HSE06+D3 gives Bi2Sn2Se5 in P-3m1 a net magnetization of 0.00 μ_B/atom.
HSEsol gives Mg7Cd8BeSe8S8 in Cm a net magnetization of 0.00 μ_B/atom.
r²SCANh gives Y7V8MoO32 in C2 (remark: the magnetic order is undecided) a net magnetization of 0.02 μ_B/atom.
DFT (r2SCAN) gives palladium (Pd) a net magnetization of 0.42 μ_B/atom.
r²SCANh gives LiCu15Ga16Te16S16 in P1 a net magnetization of 0.00 μ_B/atom.
r²SCAN+rVV10 predicts that Pr6SiP4 in Cmcm (remark: 4f moments left out; the magnetic order is undecided) has a net magnetization of 0.07 μ_B/atom.
DFT (r2SCAN) gives MnGaGe in Immm a net magnetization of 0.00 μ_B/atom. When MnGaGe (Cu2Sb type, P4/nmm) is measured, the saturation moment per atom is 0.553 μB.
DFT (r2SCAN) predicts that SmAg4Cd2 in I4/mmm (remark: 4f moments left out) has a net magnetization of 0.00 μ_B/atom.
DFT (PBEsol) gives BiAlTeO6 in P312 a net magnetization of 0.00 μ_B/atom.
DFT (r2SCAN) gives MgIr6Ga5 in Cmmm a net magnetization of 0.00 μ_B/atom.
r²SCAN+rVV10 predicts that Cs2AsCl5 in I4mm has a net magnetization of 0.00 μ_B/atom.
r²SCAN+rVV10 gives Pb4SnTe5 in R-3m a net magnetization of 0.00 μ_B/atom.
DFT (r2SCAN) predicts that GaSnO(BO3) in Pnma has a net magnetization of 0.00 μ_B/atom.
r²SCAN+rVV10 predicts that CsSbSe2 in P2_1/c has a net magnetization of 0.00 μ_B/atom.
DFT (r2SCAN) predicts that CaRh2Sn2 in P4/nmm has a net magnetization of 0.00 μ_B/atom.
DFT (r2SCAN) gives HfZr2C2 in Fddd a net magnetization of 0.00 μ_B/atom.
DFT (r2SCAN) predicts that USbSe4 in C2/m has a net magnetization of 0.00 μ_B/atom.
DFT (PBEsol) predicts that RhPdPb4 in I422 has a net magnetization of 0.00 μ_B/atom.
DFT (r2SCAN) gives HfPtZn in Pnma a net magnetization of 0.00 μ_B/atom.
DFT (r2SCAN) gives Mg3Pd3Au2 in Pmmm a net magnetization of 0.00 μ_B/atom.
r²SCAN+rVV10 gives Sc4TlS2 in Cmcm a net magnetization of 0.00 μ_B/atom.
DFT (r2SCAN) gives Hf8Zr7TaO32 in P1 (remark: the magnetic order is undecided) a net magnetization of 0.02 μ_B/atom.
HSEsol predicts that Cd3Zn8SnTe12 in P1 has a net magnetization of 0.00 μ_B/atom.
r²SCAN+rVV10 predicts that HgGa2O4 in Fd-3m has a net magnetization of 0.00 μ_B/atom.